Calculated properties

RuH₂(PF₃) adsorbate on RuAl(100), Al-terminated by rev-vdW-DF2 → Bader net charge Q_ads -2.08 e, adsorption-induced work function change at a coverage of one adsorbate per 1.07 nm² 1.30 eV, highest adsorbate normal-mode frequency (harmonic approximation) 1686 1/cm
Si(110) with H termination away from the reaction site, reaction GeCl2(g) → GeCl2* (addition to dangling bonds; the Ge atom bridges the two sites) at two bonded surface atoms (bare Si and bare Si), 1.25 nm² cell by r2SCAN+rVV10 (remark: not checked against measurements) → energy of reaction, from isolated reactants to product -1.55 eV
the reaction CH2CHCH* → C2H2* + CH2* on Ni-terminated δ-Ni2Si(100) (axes b < a < c) by optB88-vdW//rev-vdW-DF2 (remark: not checked against measurements) → Δ_rE for separately adsorbed species 0.61 eV
single Co adatom at an A-type step on Co(0001) by transition-state theory on RPBE (remark: the same calculation in r2SCAN+rVV10 missed its lab check on barriers; only a scale, as the barrier is under 3 kT) → intralayer hop rate per path on the terrace, 250 °C 1.9e+11 s⁻¹, intralayer hop rate per path on the terrace, 400 °C 3.4e+11 s⁻¹
rutile SnO₂, nitrogen incorporated on the oxygen sublattice (NO), charge -1, no free-carrier scattering, 1e20 defects/cm³, averaged over directions by r2SCAN + T-matrix and Boltzmann transport (remark: this method missed its lab check on dopants that give free carriers; the defect's scattering is probably a little low) → reduction in lattice thermal conductivity at 300 K 5.5 %, added lattice thermal resistivity Δ(1/κ_L) at 300 K 1.2 m K/kW
gaseous GaMe3(CO) by PBE0-D3(BJ) → μ 1.31 D, energy of the highest occupied molecular orbital -7.25 eV, computed ε_LUMO − ε_HOMO 5.71 eV, zero-point energy (ZPE) 298.2 kJ mol⁻¹, standard-state entropy at 298 K 429 J/(mol K), harmonic wavenumber of the strongest infrared band 2256 1/cm
reaction IrH(CO)₄(g) → IrH(CO)₃(g) + CO(g) by ωB97M-V//ωB97X-D3(BJ) (remark: not checked against measurements) → D_0 1.12 eV
Mo (space group Im-3m), foreign W atom on the (110) crystal face, unreconstructed, with the step along [1-11], on the vicinal (5 4 -1) surface with terraces 11.5 Å wide, one W per 8.1 Å of step, relative to W in place of a top-layer Mo atom in the terrace's middle by r2SCAN+rVV10 on rescaled PBEsol geometries (remark: not checked against measurements) → site energy for substitution of a step-edge Mo atom 0.14 eV, site energy of the solute embedded in the lower terrace in place of a top-layer molybdenum atom at the step foot -0.13 eV, site energy of the solute adsorbed at the step, with a bulk reservoir for the extra molybdenum atom 1.00 eV, site energy as a terrace adatom (extra Mo atom referenced to the bulk) 1.78 eV